Calculated properties

With DFT (r2SCAN), we obtain for Zn2Fe6C [Fm-3m, #225] a net magnetization of 1.7 μB/atom.

With optB86b-vdW, we obtain for Au4HgPbS4 [C2, #5] a net magnetization of 0.0 μB/atom.